Calculated properties

At the HSE06+D3(BJ) level, AlInSi2S6 (Cm) shows a V/N of 20.0 Å^3/atom.

At the PET-MAD-S 1.6 (machine-learned potential) level, trigonal zinc lead tin selenide ZnPbSnSe3 (P3m1, trigonal) (remark: doubtful: it relaxed to a cell whose proportions differ from the given one's by over 8%) shows a V/N of 27.3 Å^3/atom.